Sc₃SnP₂ (P6₃/mmc) was studied in HISS, where its electronic density of states near the Fermi level (within about 0.4 eV) equals 0.209 states/eV per atom, its G_VRH equals 61.64 GPa, its VRH Young's modulus equals 151.0 GPa, its elastic constant C11 equals 162.1 GPa, its elastic constant C12 equals 48.55 GPa and its elastic constant C13 equals 57.43 GPa.
Within HSE06, MnCr₂GeS₆ (R3) (R3 site ordering, fraction of unlike pairs = 100%) is found to have a largest on-site spin moment of 4.448 Bohr magnetons.
Within revTPSS, CrPO₄ (Cmcm) (at 15 gigapascals) is found to have a magnetic moment per atom of 0.50 μ_B/atom.
Within r2SCAN, In4HgS3 (P2/c) is found to have an average S-site bond length (6 nearest neighbors) of 2.858 Å.
Within r2SCAN, Fe5Pb (Cmmm) is found to have an average volume per atom of 13.9 Å³/atom.
As measured, Kr (solid, Fm-3m) has a band gap of 11.7 eV (from Wannier series limit, n=2 and 3 lines, optical exciton series). Within HISS, Kr (Fm3̄m) is found to have a calculated bandgap of 9.28 eV.
Within r2SCAN, Ag₂Au₆GaSb (C2) is found to have an average volume per atom of 18.2 Å³/atom.
Within rev-vdW-DF2, B2Br3I3 (P-6) (at 3 GPa) is found to have an average volume per atom of 28.3 Å³/atom.